cubic Sc3CdIr4Rh4Al4 (space group P-43m) by PBEsol (remark: doubtful) => density of states within about 0.4 eV of the Fermi level 0.205 states/eV per atom